- Ni2GaGe2 (Pmmn), (100) surface, 8.0 Å film: LDA workfunction 4.70 eV